DFT results

With LAK on r2SCAN geometries, we obtain for an In atom (bonded to 6 O at 2.07 to 2.28 Å) in amorphous InGaZnO4 (quenched, defect-free, sample ID 6) (remark: such values missed their lab check, which had only other elements; a learned potential made the glass) a quadrupole coupling C_Q of ¹¹⁵In of 178 MHz.

Calculations on niobium nitride (Fm-3m) (stretched along [111], otherwise unconstrained) with r2SCAN meta-GGA (remark: in r2SCAN the structure is unstable, or nearly so, even before it's strained) yield a true tensile stress (at 1% tensile strain) of 1.80 GPa, a true tensile stress (at 2.5% tensile strain) of 4.73 GPa, a true tensile stress (at 5% tensile strain) of 10.1 GPa, a true tensile stress (at 7.5% tensile strain) of 14.6 GPa, a true tensile stress (at 10% tensile strain) of 18.2 GPa and a true tensile stress (at 12.5% tensile strain) of 20.2 GPa.

Calculations on Ge on N's site in β-Si3N4 (P63/m) (on the N site with 3 Si neighbours at a mean 1.73 Å, net spin 0 μB at charge +3 and 1 μB at charge +2, in a metastable form at charge +3) with HSE06 hybrid DFT (remark: a lower electronic state was found; one charge is never the lowest (negative U); such values missed their lab check) yield a relaxation energy (charge +3, from the geometry of charge +2) of 1.30 eV and a relaxation energy (charge +2, from the geometry of charge +3) of 1.76 eV.

With LAK, we obtain for CsCl-type RhSc (geometry optimized at the r²SCAN level) a product ρλ of resistivity and mean free path (constant mean free path) of 19.4 ×10⁻¹⁶ Ω m².